Simulation summary

- Ca4Pd4Ge3 in C2/c: r2SCAN meta-GGA g(E$_F$) 0.37 per eV per atom
- barium dioxide in Pnma, No. 62: HSE06 hybrid DFT computed energy band gap 5.12 eV
- AgPa2NbO8 in I-4: HSE06 hybrid DFT computed E$_g$ (direct) 3.53 eV, computed E$_g$ (with SOC) 3.29 eV, computed spin-orbit-corrected direct band-gap energy 3.38 eV
- PtAu5 in C2/m: r2SCAN meta-GGA average volume per atom 17.1 Å³/atom
- NpNiAsN in P4/nmm, No. 129: r2SCAN meta-GGA modulus of the arsenic nuclear quadrupole coupling e²Qq/h 27.5 MHz, maximum arsenic nuclear quadrupole resonance (NQR) frequency 13.7 MHz, V$_{zz}$ at the N nucleus 1.20 ×10²¹ V/m², EFG asymmetry parameter η at the N site 0.00, modulus of the nitrogen nuclear quadrupole coupling e²Qq/h 0.593 MHz, maximum nitrogen nuclear quadrupole resonance (NQR) frequency 0.445 MHz
- NpSbTe in P4/nmm, No. 129: r²SCAN+rVV10 V$_{zz}$ at the Sb nucleus -43.0 ×10²¹ V/m², EFG asymmetry parameter η at the Sb site 0.02, modulus of the antimony nuclear quadrupole coupling e²Qq/h 565 MHz, maximum antimony nuclear quadrupole resonance (NQR) frequency 170 MHz, V$_{zz}$ at the Te nucleus -3.35 ×10²¹ V/m², EFG asymmetry parameter η at the Te site 0.20
- Sr3OS2 in C2/c: r²SCAN shifted to the HSE06 gap refractive index along the c axis at 589 nm 2.07, n (E ∥ b, λ = 589 nm) 2.09, RI (589 nm, ⊥ bc plane) 2.09
- IrBrCl$_3$ in Cc, No. 9: r²SCAN+rVV10 avg. Bader charge (Ir) 1.10 e, avg. Bader charge (Br) -0.12 e, avg. Bader charge (Cl) -0.32 e
- Fe$_6$RhIr$_5$ in Cmmm, No. 65: r2SCAN meta-GGA magnetic moment 0.00 Bohr magnetons per atom
- Hf$_4$GaC$_2$P in P$\bar{6}$m2, No. 187: r2SCAN meta-GGA Hf 5d PDOS at E$_F$ (states/eV/Hf atom) 0.48, Ga 4s PDOS at E$_F$ (states/eV/Ga atom) 0.019, Ga 4p PDOS at E$_F$ (states/eV/Ga atom) 0.18, C 2p PDOS at E$_F$ (states/eV/C atom) 0.058, P 3p PDOS at E$_F$ (states/eV/P atom) 0.16
- Co$_2$AsP in Pmn2$_1$, No. 31: r2SCAN meta-GGA 44 component of the elastic stiffness tensor in Voigt notation 122 GPa, 55 component of the elastic stiffness tensor in Voigt notation 94.4 GPa, 66 component of the elastic stiffness tensor in Voigt notation 114 GPa
- ScMnRh$_2$ in P4/mmm, No. 123: r2SCAN meta-GGA avg. Bader charge (Sc) 1.56 e, avg. Bader charge (Mn) 0.77 e, avg. Bader charge (Rh) -1.16 e
- Y$_3$ScPd$_2$ in Immm, No. 71: r2SCAN meta-GGA d$_{NN}$(Y–Pd) 2.76 angstrom, d$_{NN}$(Sc–Pd) 2.77 angstrom
- ZrCuZn in Immm, No. 71: r2SCAN meta-GGA interband imaginary permittivity ε″ at 3 eV 11, interband imaginary permittivity ε″ at 5 eV 7.8
- Y2Pt3In5 in Cmc21: r2SCAN meta-GGA average volume of yttrium atoms by Bader partitioning 16.1 Å3, average volume of platinum atoms by Bader partitioning 26.7 Å3, average volume of indium atoms by Bader partitioning 20.5 Å3
- Y4AgZnAl2 in R-3m: r2SCAN meta-GGA real part ε$_1$ of the complex permittivity for 633 nm light 1.1, absorptive part ε$_2$ of the complex permittivity for 633 nm light 21